Within DFT-r2SCAN, SrPdP [P6₃/mmc] is found to have a ΔHf of -1.1 eV per atom.
Within DFT-HSE06, Pd₈SeS [P4̄] (remark: doubtful: it includes the strain energy of another functional's geometry) is found to have a ΔHf of -0.3 eV per atom.
Within SCAN+rVV10, HfZrSbAs [P6̄m2] (remark: doubtful: it includes the strain energy of another functional's geometry) is found to have a ΔHf of -1.0 eV per atom.
Mg2Ag3PdAl4 [P1] was studied in DFT-r2SCAN, where its ΔHf equals -0.2 eV per atom.
Within SevenNet-l3i5 (machine-learned potential), La3SeO3 [R-3] is found to have a ΔHf of -3.1 eV per atom.
Within PET-MAD-S 1.6 (machine-learned potential), MgNbRuAl [F-43m] is found to have a ΔHf of -0.3 eV per atom.
Zr3Pt2PdAlIn2 [Amm2] was studied in DFT-r2SCAN, where its ΔHf equals -0.9 eV per atom.
Sr5SnS6 [C2/m] was studied in PET-MAD-S 1.6 (machine-learned potential), where its ΔHf equals -2.1 eV per atom.
Sc₆FeZn₅ [Immm] was studied in DFT-HSE06 (remark: doubtful: it includes the strain energy of another functional's geometry), where its ΔHf equals -0.3 eV per atom.
Within DFT (LDA), Ti₄Co [I4/m] (remark: doubtful: it includes the strain energy of another functional's geometry) is found to have a ΔHf of -0.1 eV per atom.
CaScPt2Ga2 [P-3m1] was studied in r2SCAN+SOC (remark: doubtful: it includes the strain energy of another functional's geometry), where its ΔHf equals -1.0 eV per atom.
A sheet of cobalt(II) hexafluoroantimonate [P1̄] (1-layer-thick film) was studied in r2SCAN+rVV10, where its ΔHf equals -2.4 eV per atom.
Within DFT-r2SCAN, MnFe₁₁Ir₄ [Pm3̄m] is found to have a ΔHf of -0.1 eV per atom.
Zr₄Sn₂CN [P3̄m1] was studied in DFT-HSE06 (remark: doubtful: it includes the strain energy of another functional's geometry), where its ΔHf equals -1.1 eV per atom.
Within DFT (LDA), MgBeSe₂ [Cm] (remark: doubtful: it includes the strain energy of another functional's geometry) is found to have a ΔHf of -1.0 eV per atom.
Within MACE-MPA-0 (machine-learned potential), Ru₄CoAl₅ [P4/mmm] is found to have a ΔHf of -0.7 eV per atom.
A sheet of ZrSe5 [Cmcm] (1 layer) was studied in r2SCAN+D3(BJ), where its ΔHf equals -0.7 eV per atom.
Within PET-OMat-S (machine-learned potential), ScMnGe [I4/mmm] is found to have a ΔHf of -0.6 eV per atom.
Hf₃MoRu₂ [P4/mmm] was studied in MACE-MPA-0 (machine-learned potential), where its ΔHf equals -0.6 eV per atom.
Within r2SCAN+D3(BJ), Sn₄SSe₇ [Cm] is found to have a ΔHf of -0.5 eV per atom.
Within DFT-r2SCAN, CdPbTa2O7 [Imma] is found to have a ΔHf of -2.5 eV per atom.
Sr₄BiBr₅ [C2/m] was studied in r2SCAN+D4, where its ΔHf equals -2.2 eV per atom.
Within DFT (LDA), CoTa2Se6 [C2/m] (remark: doubtful: it includes the strain energy of another functional's geometry) is found to have a ΔHf of -0.6 eV per atom.
HgPbO₃ [R3̄] was studied in SCAN (remark: doubtful: it includes the strain energy of another functional's geometry), where its ΔHf equals -0.7 eV per atom.